With DD-r²SCAN, we obtain for a silver atom occupying a hafnium lattice site (Ag<sub>Hf</sub>) in monoclinic HfO<sub>2</sub> [P2<sub>1</sub>/c] (net spin 0 μB at charge -1 and 1 μB at charge -2) (remark: such barriers missed their lab check, and real ones can be far lower) a classical capture barrier from the configuration-coordinate curves (electron capture at charge -1) of 1.96 eV and a Marcus capture barrier (electron capture at charge -1) of 1.72 eV.